elementary step CH$_{3}$CH$_{2}$OH* → CH$_{3}$CHOH* + H* on Rh(111) precovered with 1.9 cyclopentadienyl groups per nm², supercell area of 1.57 nm²
functional: harmonic transition-state theory on rev-vdW-DF2
remark: this method missed its lab check on clean surfaces' barriers
log10 k$_{f}$(200 °C) in s⁻¹: 8.0
log10 k$_{f}$(300 °C) in s⁻¹: 8.9
log10 k$_{f}$(400 °C) in s⁻¹: 9.5
log10 of the site-normalized backward rate constant in s⁻¹ at unit coverages, 300 °C: 7.3

Ir(MeCp)(cod) adsorbed on Ir(211) precovered with 1.1 (MeCp) per nm², 1.82 nm² cell, cod: 1,5-cyclooctadiene
functional: r²SCAN+rVV10//rev-vdW-DF2
remark: the same calculation in rev-vdW-DF2 missed its lab check on clean surfaces; an adsorbate's ring lies on the surface, and has nearly left its metal; it binds differently on the clean surface
shift in adsorption energy vs. the clean surface (positive if weaker): 0.72 eV

low-cristobalite SiO$_{2}$ (101) facet terminated by single silanols at 4.9/nm², N atom (in C8H21HfN2O; bonded to 2 C and Hf; one of 2 alike) of the adsorbed product of the step O-Hf(NEt2)3* + H2O → O-Hf(NEt2)2(OH)* + HNEt2 (earlier: Hf(NEt2)4 binds at O-H and loses NEt2 as HNEt2), adsorbate coverage of 0.61 per nm²
functional: PBEsol ΔSCF on r²SCAN+rVV10 geometries
remark: not checked against measurements; the product may have lower forms
ΔBE N 1s vs. TDEAH(g), N bonded to 2 C and Hf: 0.02 eV

bare RuO2(110), etch step *OH + *OH → *O + H2O(g) (H2O forming from OH and a neighbouring OH; once the site has reacted with 2 HF), 1.18 nm² cell
functional: r²SCAN+rVV10
remark: r2SCAN+rVV10's magnetism here may be an artefact
O-H separation at the saddle point (bond formed in the reaction): 1.30 Å
interatomic O-H distance in the activated complex (bond cleaved by the reaction): 1.20 Å
O–Ru distance at the saddle point, shorter of two bonds broken by the reaction: 2.06 Å
O–Ru distance at the saddle point, longer of two bonds broken by the reaction: 3.05 Å
lower bound on the barrier's imaginary frequency along the reaction coordinate at the transition state: 1443 1/cm

α-Al2O3 (R-3c), Ru on Al's site, charge +1, spin 1, about C1 symmetry, nucleus: O with 3 Al at 1.89 to 2.06 Å and 1 Ru at 1.98 Å, 1.98 Å from the atom with the most spin
functional: PBEsol on HSE06 geometries
¹⁷O Fermi contact term: -1.95 MHz
¹⁷O dipolar hyperfine coupling T (A∥ = a$_{iso}$ + 2T): -4.06 MHz
e²qQ/h for ¹⁷O: -2.88 MHz
Voronoi spin population of the atom: 0.068 electrons

CH$_{3}$OH(a) → CH$_{3}$O(a) + H(a) on the Mo(321) surface with a preadsorbed fluorine density of 10.8 atoms/nm², supercell area of 1.11 nm²
functional: rev-vdW-DF2
O-H bond length in the transition state (breaking bond): 1.29 Å
ν‡ (magnitude of the imaginary frequency, fixed slab): 1335 1/cm
transition-state net Bader charge of the adsorbate: -0.32 e
zero-point energy contribution to the forward activation barrier: -0.22 eV

third transition state in the aqueous cleavage of the Si-H bond of SiH(GeH3)(OH)-H (a cluster model of SiGe) by F⁻, 3 further explicit waters, etchant at 1 mol/L, associative path; at this point: 2 H transfers
functional: B3LYP-D4/C-PCM
Si–H_LG distance (LG: leaving group): 4.690 Å
magnitude of the imaginary frequency ν‡: 1207 1/cm

the gas-phase protolysis WBr5 + N2H4 → W(NH2NH)Br4 + HBr
functional: transition-state theory with Eckart tunneling on PW6B95-D3(BJ)//ωB97X-D3(BJ)
remark: the same calculation in ωB97M-V missed its lab check on rates; overstated, as the saddle lies below the reactants; strong spin-orbit coupling is left out
log10 k$_{HPL}$ at 100 °C (k in cm³/molecule/s): -13.1
log10 k$_{HPL}$ at 200 °C (k in cm³/molecule/s): -13.5
log10 k$_{HPL}$ at 300 °C (k in cm³/molecule/s): -13.8
log10 k$_{HPL}$ at 400 °C (k in cm³/molecule/s): -13.9

non-crystalline In–Ga–Zn oxide with [In]:[Ga]:[Zn] = 2:1:3, O atom (neighbours Zn at 1.94 Å (which has 4 O), In at 2.04 Å (5 O), In at 2.05 Å (5 O); 3.08 Å from the defect) at an O vacancy (charge 0; the missing O was bonded to 2 In and 1 Zn; nearest metals Zn at 1.7 Å, In at 1.9 Å, In at 2.1 Å, In at 3.3 Å and Zn at 3.5 Å)
functional: r²SCAN with half a core hole
remark: such values missed their lab check; a learned potential made the glass; it may ionize in a larger cell
defect-induced shift of the same atom's O K-edge onset: -0.37 eV
O K-edge absorption centroid shift relative to the same atom without the defect: -0.05 eV

H diffusion along the coincidence interface of Cu(111) with two sheets of graphene, near-coincidence match of 12:13 surface cells, in-plane rotation 16.1°, misfit accommodated by straining graphene -1.5% and -1.5%
functional: RPBE+D4
remark: the same calculation in r2SCAN missed its lab check; an idealized interface
energy of the segregated solute minus that at its most stable site in bulk Cu: -0.57 eV

clean TiN(100) slab, surface Ti atom (bonded to 5 N, and to Al of the adsorbate; 0.2 Å below the adsorbate-free surface's top heavy atom) beside the adsorbed product of the step AlMe2(OiPr) → AlMe(OiPr)* + Me*, adsorbate coverage of 0.86 per nm²
functional: r²SCAN ΔSCF on r²SCAN+rVV10 geometries
remark: its lab check passed, but had no case like this; the program warned about the relaxation's electronic state; its calibration, in a metal, may not carry over; the product may have lower forms
Ti 2p3/2 BE (vs. E$_{F}$, one-point calibration to experiment): 454.37 eV

dissociation of adsorbed AlClF$_{2}$ into AlF$_{2}$* and Cl* on Al-terminated NiAl(100)
functional: r²SCAN+rVV10//rev-vdW-DF2
remark: this method puts whole depositions too far uphill
surface reaction energy ΔE, each adsorbate in its own cell: 0.11 eV

molybdenum disilicide (#139), antisite mixing between the sublattices, Bragg–Williams S = 0.90 (1 perfect order, 0 complete disorder), ferromagnetic initial moments, no thermal vibrations, orientationally averaged
functional: r²SCAN + Kubo-Greenwood on PBEsol geometries
remark: not checked against measurements; the true value may be far higher, owing to localization; the host has few or slow carriers, so it may be off severalfold; this functional tends to overestimate metals' moments; relaxed without spin
single-spin-channel residual resistivity ρ$_{0}$ (spin parallel to the initial magnetisation): 950 uOhm cm
residual electrical resistivity of the down-spin subband alone (initial moments taken as spin up): 960 uOhm cm

copper (#225), (111) cleavage with Ru replacing Cu atoms at the fracture plane, Ru areal density 9.04 nm⁻², i.e. 1 per 2 in-plane primitive cells, uncharged cell, interlayer spacing 2.06 Å at the cut
functional: r2SCAN meta-GGA
remark: this method missed its lab check
change in relaxed work of separation per Ru atom (bulk-to-surface segregation energy, negative if embrittling): 0.22 eV
change in relaxed work of separation ΔW$_{sep}$/W$_{sep}$,0 relative to the pure crystal: 10.3 %

SiO$_{2}$ on (001)-oriented Si$_{0.75}$Ge$_{0.25}$ strained to match the silicon lattice, Si atom (bonded to 1 H at 1.48 Å, 2 O at 1.64 to 1.65 Å and 1 Si at 2.31 Å; bonded to the added H; 0.2 Å into the Si0.75Ge0.25 from the interface) at interstitial H (charge 0; spin moment 1 μB; 0.6 Å into the amorphous SiO2 from the interface) in a stack
functional: PBEsol ΔSCF on HSE06 geometries
remark: atoms' shifts narrowly missed their lab check; one small model of the interface; the alloy is an ordered stand-in; includes a wider rearrangement of the stack; the frozen core made Si's shifts 12% too large in test molecules
initial-state term of ΔE$_{B}$(Si 2p) relative to the same atom in the defect-free model: -0.18 eV
screening part of the defect-induced Si 2p core-level shift (same atom, with vs. without the defect): -0.07 eV

reaction Ti(N(CH3)2)3(Cp)* → Ti(cyclo[CCHCHCHCH])(N(CH3)2)3* + H* on Si/Ti-terminated C54-TiSi2(131) (axes a < b < c)
functional: rev-vdW-DF2
remark: this method missed its lab check; an adsorbate's ring lies on the surface, and has nearly left its metal; the barrier may be too low, as DFT didn't follow the whole path
E$_{a}$ from the adsorbed reactant: 0.15 eV

an extra H atom in amorphous Ta4N, mean over cells, at the highest saddle of the easiest endless path
functional: r2SCAN meta-GGA
remark: a learned potential made the glass
d$_{min}$(H–host): 1.84 Å
coordination of H: 3.3

amorphous In-Zn oxide (In:Zn = 5:1), O atom (bonded to 3 In and 1 Zn; 3.70 Å from the defect) at interstitial H (charge +1; as a hydroxyl; nearest metals In at 2.6 Å, In at 2.6 Å, In at 2.6 Å, In at 2.8 Å and In at 3.4 Å)
functional: HSE06 on r²SCAN geometries
remark: such values missed their lab check; a learned potential made the glass
¹⁷O quadrupole coupling constant (C_Q): 2.29 MHz

amorphous In-Ga-Zn oxide (In:Ga:Zn = 1:1:2), Zn atom (bonded to 4 O at 1.98 to 2.18 Å), defect-free, quenched sample 8
functional: LAK on r²SCAN geometries
remark: such values missed their lab check; a learned potential made the glass
⁶⁷Zn quadrupolar coupling constant C_Q: 18.7 MHz

H interstitial in 4:1:1 (In:Ga:Sn) amorphous In-Ga-Sn oxide, site-averaged, E$_{F}$ at the CBM, relative to ½H$_{2}$
functional: r2SCAN meta-GGA
remark: a learned potential made the glass; not checked against measurements
formation energy in charge state +1: -1.33 eV
formation energy in charge state -1 (hydride configurations only for charge -1): 1.69 eV

gallium phosphide (#216), Zn interstitial at the P-core 30° Shockley partial dislocation, Burgers vector 1/6⟨112⟩, line along ⟨110⟩, glide plane (111), core structure: glide set, with its core atoms paired along the line, one defect per 15.4 Å of line
functional: HSE06 on r²SCAN geometries
remark: the same calculation in r2SCAN missed its lab check in Si
E$_{b}$ to the dislocation (E$_{b}$ > 0 attractive), E$_{F}$ at midgap, q$_{core}$ = 0, q$_{bulk}$ = +2: 2.51 eV
segregation energy to the dislocation for charge state 0, sign chosen so that positive means attraction: 2.80 eV

magnesium and silicon co-doped AlN, hexagonal BN-like polymorph with planarity enforced, 8.33% and 8.33% of cation sites respectively, in-plane cell vectors of the wurtzite phase's (0001) plane scaled by -1% biaxial strain, one special quasi-random Al$_{40}$Mg$_{4}$Si$_{4}$N$_{48}$ cell
functional: r²SCAN+rVV10
mean Bader charge on Al atoms: 2.53 e
mean Bader charge on Mg atoms: 1.69 e
mean Bader charge on Si atoms: 3.19 e
mean Bader charge on N atoms: -2.51 e

substitutional C at the O site with added H near the interface between amorphous Al$_{2}$O$_{3}$ and bixbyite In$_{2}$O$_{3}$(001), in bixbyite In$_{2}$O$_{3}$, 2.5 Å from interface 1
functional: TASK
remark: one site in one model; one charge is only metastable; the passivant doesn't stay bonded at the defect; includes a wider rearrangement of the stack; its depth differs with its charge; the same calculation in HSE06 missed its lab check
+3/+2 thermodynamic transition level with respect to the VBM of bixbyite In$_{2}$O$_{3}$: 2.93 eV

Y$_{2}$O$_{3}$(111) (bixbyite, fluorinated, bridging F at 3.1 nm⁻²), C atom (in C3H9Si; bonded to 3 H and Si; C-Si 1.87 Å; one of 2 alike) of reacted SiMe3Cl (split into C3H9Si (on O) and Cl (on Y)), adsorbate coverage of 0.52 per nm²
functional: PBEsol ΔSCF on r²SCAN+rVV10 geometries
remark: its lab check passed, but had no case like this; other products may be lower
BE(C 1s) relative to E$_{vac}$ of the surface prior to adsorption (single-line experimental calibration): 289.41 eV